First-principles data

Q: What does hybrid DFT (HSE06) give for an O vacancy near the interface of orthorhombic HfO2(100) on amorphous SiO2 (0.3 Å into the orthorhombic HfO2 from interface 1, at a site bonded to 2 Hf + 1 Si) (remark: one site in one model; this method missed its lab check)?
A: The ε(+2/0) − E_VBM (orthorhombic HfO₂) is 3.77 eV, the ε(+2/0) below the CBM of orthorhombic HfO₂ is 2.26 eV, the trap energy ET − EV for the +2/0 transition, with respect to the a-SiO₂ valence band is 4.33 eV, the thermodynamic transition level (+2/0), energy below the conduction band minimum of amorphous SiO₂ is 3.14 eV, the ε(0/-1) − E_VBM (orthorhombic HfO₂) is 5.04 eV and the ε(0/-1) below the CBM of orthorhombic HfO₂ is 0.99 eV.

Task: estimate the TASK result for a vacant O site near the interface of orthorhombic-phase HfO₂(100) on amorphous Al₂O₃ (depth 2.8 Å in o-HfO₂ (from interface 2), 4-fold Hf-coordinated site) (remark: one site in one model; a nearby site is lower; a lower state of another sort isn't counted; the same calculation in HSE06 missed its lab check).
Answer: ε(+2/0) − E_VBM (orthorhombic HfO₂) 3.35 eV